clean ruthenium (0001) surface, reaction Ti(NMe2)4 → Ti(NMe2)3* + NMe2* (Ti(NMe2)4 = tetrakis(dimethylamido)titanium) at a full inhibitor layer of (dimethylamino)trimethylsilane (bound by SiMe3(NMe2) → SiC5H14N* + ½ H2; 1.9 per nm²), slab cell with a surface area of 1.57 nm² by r²SCAN+rVV10 (remark: the inhibitors move aside, over an unknown barrier) -> Bader atomic charge of the Ru atom taking part in the reaction, at the transition state -0.09 e, Bader atomic charge of the Ti atom taking part in the reaction, at the transition state 1.87 e, Bader atomic charge of the N atom taking part in the reaction, at the transition state -1.14 e